Simulation summary

Within DD-PBE0 on HSE06 geometries, Ca on Al's site next to Y on Al's site in α-Al2O3 in R-3c (charge 0, spin 1/2, about C1 symmetry, nucleus: O with 2 Al at 1.84 to 1.91 Å, 1 Y at 2.10 Å and 1 Ca at 2.23 Å, 2.26 Å from the atom with the most spin) is found to have a ¹⁷O A_iso of -59.0 MHz, a ¹⁷O anisotropic HFCC A_aniso (A∥ = A_iso + 2A_aniso) of -43.0 MHz and an integrated spin magnetization in the atom's Voronoi volume of 0.253 electrons.